Sr2Sm8S9F10 (I-4m2) | r2SCAN meta-GGA | mean atomic volume 18.2 Å3/atom
SmNi4Sn (F-43m) | r2SCAN meta-GGA (remark: 4f moments left out) | magnetic moment per atom 0.00 μB/atom
Ge on GaAs at −0.5% strain, anion first | DFT (PBEsol) | absolute value of the barrier strain 0.763 %
(010)-oriented silicon carbide surface (Pnnm) | G0W0@r2SCAN, with the vacuum from r2SCAN | IP (G0W0, most stable surface) 6.69 eV | electron affinity from one-shot GW 3.07 eV; vs expt.: SiC (4H, P63mc): electron affinity = 3.55 eV; SiC (phase not stated): ionisation energy = 6.46 eV (p-type; sum of electron affinity and band gap)
TmYBC2 (I4mm) | r2SCAN meta-GGA (remark: 4f moments left out) | magnetic moment per atom 0.00 μB/atom
BaCa2Au3 (Cmcm), (010) surface | DFT (PBE) | workfunction 2.19 eV
CaLaRu2Ga2 (P4mm), (001) surface | RPBE | adsorption energy of intact N2 (RPBE) -0.14 eV
TlBi2CuS4 (Cmc21) | r2SCAN meta-GGA | formation energy per atom -0.41 eV per atom
URuAl (P-62m) | r2SCAN meta-GGA | magnetic moment per atom 0.71 μB/atom
functionalized Ge(111) (θ_As = θ_CN = θ_P = 1/3) | DFT (PBEsol) | ΔE of the grafting reaction 0.278 eV per site
bismuth chloride (Pnma) | r2SCAN+rVV10 | magnetic moment per atom 0.00 μB/atom
HfSi2 (Fddd), (100) surface | r2SCAN meta-GGA | workfunction 4.00 eV; vs expt.: HfSi2 (Cmcm): work function = 4.51 eV (298 K)